BeCu2Se4Sn (space group Aem2) by sX-LDA => computed band gap 0.00 eV
In7NAs3Sb3 (space group R3m) by HSE06 hybrid DFT => computed band gap 0.00 eV
C4H8N2O4 (space group C2/m) by DD-r²SCANH => computed band gap 6.63 eV
CSn13 (space group Imm2) by HSE06 hybrid DFT => computed band gap 0.00 eV
GeS2 (space group I-42d), +2% biaxial (100) strain at constant perpendicular cell length by r2SCAN meta-GGA => computed band gap 3.01 eV; vs measured: unstrained GeS2 (phase not stated): band gap 3.4 eV
F8Li2LuYb (space group I-4) by r2SCAN meta-GGA (remark: 4f levels left out) => computed band gap 8.17 eV
In4B2P5Sb (space group P3m1), on the lattice of Ga4B2P5Sb by M06-SX => computed band gap 0.00 eV
HfAgSi2 (space group P4/nmm), on the lattice of HfCuSi2 by MS2 => computed band gap 0.00 eV
RaAgSF (space group P4/nmm), +3% uniaxial strain along [001], other dimensions held by HSEsol => computed band gap 2.04 eV
C18H14O2S2 (space group P-1) by GW (G0W0@r²SCAN) => computed band gap 2.29 eV
Br5PSr4 (space group C2/m) by r2SCAN meta-GGA => computed band gap 2.38 eV
BiIrO6Pb2 (space group R-3) by DFT (PBEsol) => computed band gap 0.00 eV